Simulation summary

| Compound | Symmetry | Case | Theory | Remark | Result | measured |
|---|---|---|---|---|---|---|
| ordered Ga₀.₁₂₅Al₀.₈₇₅N | Cm, no. 8 | Ta interstitial, alloy with an ordered atomic arrangement | HSE | a lower state may be missing; spin-orbit coupling matters here, and is left out; less sure for a partly filled d or f shell; an unsure finite-size correction; a charge may not be stable; the host's gap may be too narrow; the guest may have taken a host atom's site; this method missed its lab check | (5+/4+) charge transition level above the VBM 1.38 eV; (5+/4+) charge transition level below the CBM 3.85 eV | - |
| beta-trisilicon tetranitride | - | pair made of Si on the N site and a vacant N site, N sites: CN = 3 to Si, d_avg = 1.73 Å, and CN = 3 to Si, d_avg = 1.74 Å, M = 0 μB (q = 0), 1 μB (q = -1), metastable at q = -1 | DD-r2SCAN | one charge is never the lowest (negative U) | (0/-) charge transition level above the VBM 4.30 eV; (0/-) charge transition level below the CBM 2.65 eV | - |
| SH on Se's site in free-standing monolayer 1T-PtSe2 | - | - | rev-vdW-DF2 | such values missed their lab check | (+/0) charge transition level above the VBM 0.67 eV; (+/0) charge transition level below the CBM 0.63 eV; vacuum-aligned ε(+1/0) -5.19 eV; (0/-) charge transition level above the VBM 1.08 eV; (0/-) charge transition level below the CBM 0.22 eV; vacuum-aligned ε(0/-1) -4.78 eV | - |
| rutile GeO2 | P42/mnm | Si on Ge's site | DD-RSH-CAM | the host's gap may be too wide | (2+/+) charge transition level above the VBM 0.48 eV; (2+/+) charge transition level below the CBM 4.75 eV; (+/0) charge transition level above the VBM 1.06 eV; (+/0) charge transition level below the CBM 4.18 eV | - |
| substitutional nitrogen impurity (N_O) in amorphous In-Ga-Zn-O of composition In:Ga:Zn = 1:2:1 | - | O site, first coordination shell in the undefected structure: 3 Ga at 1.82, 1.85, 2.09 Å | r²SCAN | a learned potential made the glass; not checked against measurements, and a related check on crystals missed; one site in one model; includes a lasting rearrangement of the glass | (+/-) charge transition level above the VBM 1.02 eV | - |
| cubic strontium titanium oxide | Pm3̄m, no. 221 | Zn interstitial | r2SCAN with HSE06 band edges + a hydrogenic model with r2SCAN's band mass | a lower state may be missing; the host's gap is unsure | (2+/+) charge transition level above the VBM 3.33 eV; (2+/+) charge transition level below the CBM 0.00 eV; (+/0) charge transition level above the VBM 3.33 eV; (+/0) charge transition level below the CBM 0.00 eV | - |
| B-Nb2O5 | C2/c | Sn on Nb's site | HSE | the host's gap is unsure; not checked against measurements | (0/-) charge transition level above the VBM 1.02 eV; (0/-) charge transition level below the CBM 3.15 eV | - |
| in-layer Mo interstitial defect in free-standing ML 2H-MoSe₂ | - | - | r2SCAN+rVV10 | the same atoms are lower as another defect; such values missed their lab check | (-/2-) charge transition level above the VBM 2.17 eV; (-/2-) charge transition level below the CBM -0.60 eV; vacuum-aligned ε(-1/-2) -3.41 eV | - |
| alpha-Ga2O3 | R-3c | interstitial C | r2SCAN with HSE06 band edges | a lower state may be missing; a charge may not be stable; the host's gap may be too narrow | (2+/-) charge transition level above the VBM 4.03 eV; (2+/-) charge transition level below the CBM 0.60 eV; (-/2-) charge transition level above the VBM 4.59 eV; (-/2-) charge transition level below the CBM 0.04 eV | - |
| indium gallium zinc oxide | P2/m, no. 10 | Co incorporated on the Ga sublattice, ordered cation arrangement, net magnetization 3 μB (q = +1), 4 μB (q = 0) | r²SCAN | the spin is unsure; this method missed its lab check | (+/0) charge transition level above the VBM 0.25 eV; (+/0) charge transition level below the CBM 1.54 eV | - |
| interstitial Rh in amorphous SiO₂ | - | ground-state site in each structural model, averaged over models | PBEsol on r2SCAN geometries | not checked against measurements; a learned potential made the glass; this method may prefer other sites; inside a band | (3+/2+) charge transition level above the VBM -0.96 eV | - |
| N on S's site beside a vacancy of S in the same plane in free-standing monolayer 2H-WS2 | - | - | dielectric-dependent range-separated hybrid r2SCAN | such values missed their lab check | (+/0) charge transition level above the VBM 0.23 eV; (+/0) charge transition level below the CBM 2.69 eV; vacuum-aligned ε(+1/0) -6.20 eV; (0/-) charge transition level above the VBM 1.24 eV; (0/-) charge transition level below the CBM 1.69 eV; vacuum-aligned ε(0/-1) -5.20 eV | - |
| m-hafnium dioxide | - | Mo incorporated on the Hf sublattice, spin magnetic moments of 2 and 1 μB in charge states -2 and -3, respectively | r²SCAN | one charge is never the lowest (negative U); one charge would lose its carrier to a band; this method missed its lab check | (2-/3-) charge transition level above the VBM 4.79 eV; (2-/3-) charge transition level below the CBM -0.20 eV | - |
| zinc-blende gallium(III) phosphide | F4̄3m, no. 216 | W incorporated on the Ga sublattice, spin magnetic moments of 1 and 0 μB in charge states 0 and -1, respectively | HSE | - | (0/-) charge transition level above the VBM 1.54 eV; (0/-) charge transition level below the CBM 0.72 eV | - |
| h-boron nitride | P6₃/mmc, no. 194 | La incorporated on the B sublattice | HSE | the carriers may be the host's own; less sure for a partly filled d or f shell; the host's gap may be too narrow | (+/0) charge transition level above the VBM 0.77 eV; (+/0) charge transition level below the CBM 4.74 eV; (0/-) charge transition level above the VBM 5.02 eV; (0/-) charge transition level below the CBM 0.49 eV | - |
| 4H-carborundum | P6₃mc, no. 186 | B incorporated on the Si sublattice, at the h site of Si, total magnetic moment 1 μ_B for q = 0 and 0 μ_B for q = -1 | DD-r2SCAN | - | (0/-) charge transition level above the VBM 0.52 eV; (0/-) charge transition level below the CBM 2.98 eV | SiC (4H, P63mc): defect level above the valence band 0.35 eV (for B, acceptor, Si site), defect level above the valence band 300 meV (for B, acceptor, shallowest site) |
| Rh substituting for Mo in free-standing monolayer 2H-MoS₂ | - | - | dielectric-dependent range-separated hybrid r2SCAN | such values missed their lab check | (0/-) charge transition level above the VBM 1.92 eV; (0/-) charge transition level below the CBM 0.83 eV; vacuum-aligned ε(0/-1) -4.74 eV | - |
| wurtzite AlN | P63mc | Zr on Al's site next to a vacancy of Al, in its lowest form at each charge | HSE | not checked against measurements | (-/2-) charge transition level above the VBM 2.45 eV; pressure coefficient of the (-1/-2) charge transition level with respect to the valence band edge 4 meV/GPa; pressure coefficient of the (-1/-2) transition level relative to the conduction band, as depth below the CBM 40 meV/GPa | - |
| elemental silicon-I | - | Sb-vacancy complex, net spin moment: 1 μB for charge 0, 0 μB for charge -1, metastable defect configuration for charge 0 | DD-r2SCAN | the spin is unsure; may be a broken-symmetry spin state; it has rearranged away from the named sites | (0/-) charge transition level above the VBM 0.82 eV; (0/-) charge transition level below the CBM 0.33 eV | - |
| Re on Ti's site in free-standing monolayer TiS3 | - | - | dielectric-dependent range-separated hybrid r2SCAN | depends on the cell's size; such values missed their lab check | (0/-) charge transition level above the VBM 1.59 eV; (0/-) charge transition level below the CBM -0.08 eV; vacuum-aligned ε(0/-1) -4.44 eV | - |
| ferroelectric LiNbO3 | R3c | interstitial Cr | DD-RSH-CAM | a lower state may be missing; less sure for a partly filled d or f shell; an unsure finite-size correction; a charge may not be stable; the guest may have taken a host atom's site; this method missed its lab check | (5+/4+) charge transition level above the VBM 1.41 eV; (5+/4+) charge transition level below the CBM 4.89 eV | - |
| zinc-blende SiGe | F-43m | vacancy of Si next to interstitial H, an ordered alloy, in its lowest form at each charge | DD-r2SCAN | the spin is unsure; not checked against measurements | (0/-) charge transition level above the VBM 0.41 eV; pressure coefficient of the (0/-1) charge transition level with respect to the valence band edge -1 meV/GPa; pressure coefficient of the (0/-1) transition level relative to the conduction band, as depth below the CBM -15 meV/GPa | - |
| α-quartz silicon dioxide | - | As incorporated on the Si sublattice, spin magnetic moments of 1 and 0 μB in charge states 0 and -1, respectively | DD-r2SCAN | one charge is never the lowest (negative U) | (0/-) charge transition level above the VBM 6.19 eV; (0/-) charge transition level below the CBM 4.39 eV | - |
| macedonite (lead titanium oxide) | - | Ru incorporated on the Pb sublattice | HSE | less sure for a partly filled d or f shell; the host's gap is unsure | (4+/+) charge transition level above the VBM 0.61 eV; (4+/+) charge transition level below the CBM 2.54 eV; (+/0) charge transition level above the VBM 1.56 eV; (+/0) charge transition level below the CBM 1.59 eV; (0/-) charge transition level above the VBM 1.97 eV; (0/-) charge transition level below the CBM 1.17 eV | - |